Formula  Symmetry  System  Method  Remark  A_iso(⁷⁵As) [MHz]  b(⁷⁵As) (anisotropic hf term, A∥ = a + 2b) [MHz]
zinc-blende GaAs  F-43m  Ga on As's site next to S on As's site, charge +1, spin 1, about Cs symmetry, nucleus: As with 4 Ga at 2.45 to 2.49 Å, 3.94 Å from the atom with the most spin, mean of 2 alike  r2SCAN on HSE06 geometries  the ground state is unsure; the isotropic part lacks core polarization; in a test radical the isotropic part was over 25% off the all-electron value  26.1  12.3